First-principles data

crystal; space group; case; theory; calculated direct band gap [eV]
Sc4Al3N7; R-3m; -1.5% biaxial strain in the (0001) plane; r2SCAN meta-GGA; 1.938